| crystal | case | functional | remark | ΔE_rxn per molecule (vs uncoated surface + gas, negative if favourable) [eV] |
|---|---|---|---|---|
| pristine Co(0001) | ordered monolayer of the phosphonic acid C8H19O3P (R-PO(OH)2 → RPO3* + H2, R = octyl), 3.17 molecules per nm², 1 per cell | optB88-vdW on rev-vdW-DF2 geometries | not checked against measurements | -2.07 |
| bare α-Al2O3(0001) | ordered monolayer of the thiol C11H25NS (R-SH → RS* + H*, R = 11-aminoundecyl, H* on a surface anion), 3.41 molecules per nm², 2 per cell | BEEF-vdW on rev-vdW-DF2 geometries | not checked against measurements | -1.98 |